Simulation summary

Crystal	Symmetry	Method	Shear modulus [GPa]	Young's modulus [GPa]
Ba2Fe3F10	P21/c	r²SCAN+U	24	63
orthorhombic Y2SnSb	Cmcm	r²SCAN+rVV10	38	96
tetragonal DyFe2B2	I4/mmm	r²SCAN	86	214
SrReN3	C2/c	r²SCAN+rVV10	34	88
hexagonal Sc10Ge3Sb3	P-62m	r²SCAN	58	142
hexagonal Nd7Pt3	P63mc	r²SCAN	17	45
Ni3Ti-type HfPd3	-	r²SCAN	90	235
monoclinic Cu2MgSiSeS3	Cm	r²SCAN+rVV10	30	80
Ca2CuO3	Immm	r²SCAN+U	71	179
hexagonal CaC6	P63/mmc	r²SCAN	110	271
SrIn2N2	R-3m	r²SCAN	61	153
hexagonal HfCoGe	P-62m	r²SCAN	94	237
Ni4AlGe3	Cm	r²SCAN	72	187
monoclinic HgGa2Se3	P21/m	r²SCAN	6	14
monoclinic Sr2MgAg2	C2/c	r²SCAN	15	40
monoclinic BaMnP2O7	P21/c	r²SCAN+U	32	82